DFT results

SCAN+rVV10 predicts that Cs2K2CdP2 (space group R-3m) has a volume of 40.0 Å³/atom.

r2SCAN meta-GGA predicts that rhombohedral barium magnesium germanide (Ba2Mg3Ge) (space group #166) has a lowest optical phonon at the zone centre (negative if imaginary) of 55.11 cm⁻¹.

HSE06 hybrid DFT predicts that BaSnWO6 (space group P312) (on the lattice of SrSnWO6) has a calculated band gap of 3.88 eV.

optB88-vdW predicts that YLu2ScO6 (space group P1) (remark: doubtful) has a hole mass (harmonic mean over directions) of 1.628 m_e.

r2SCAN meta-GGA predicts that cubic nickel phosphide (Ni2P) (space group #225) (remark: without LO-TO splitting) has a highest zone-center phonon frequency of 366 cm-1.

GGA-PBEsol gives PtAgCu (space group I4mm) (on the lattice of AuAgCu) a density of states within about 0.2 eV of the Fermi level of 0.401 states/eV per atom, a mean Fermi velocity of 7.740 10⁵ m/s, a Drude plasma energy (mean over directions) of 6.660 eV, a Drude plasma energy (in the basal plane) of 7.018 eV, a Drude plasma energy (along c) of 5.878 eV and a resistivity times mean free path, ρλ (mean over directions) of 9.069 10⁻¹⁶ Ω m².

GGA-PBEsol gives orthorhombic vanadium molybdenum nitride (VMoN) (space group #74) (on the lattice of TiMoN) an electron-phonon coupling constant λ of 0.452 and an electrons' mean free path at 300 K of 3.569 nm.

HSE06 hybrid DFT predicts that trigonal Sr2SH2 (space group #164) has a density of 3.289 g/cm³, a mean distance to the nearest neighbour of 2.610 Å, a lattice constant a of 4.213 Å, a lattice constant c of 6.873 Å and a mean distance from the Sr site to its 4 nearest neighbours of 2.567 Å.

HSE06 hybrid DFT predicts that hexagonal intermetallic Li3Ru (space group #194) has a calculated band gap of 0.00 eV.

GGA-PBEsol predicts that magnesite (MgCO3) (space group R-3c) has a mean electron effective mass of 1.18 m_e.

SevenNet-l3i5 (machine-learned potential) predicts that Cd2Hg3Te5 (space group R3m) has a volume of 36.7 Å³/atom.

r2SCAN meta-GGA predicts that LaYMo2N6 (space group Amm2) (remark: doubtful) has a hole mass (harmonic mean over directions) of 1.284 m_e.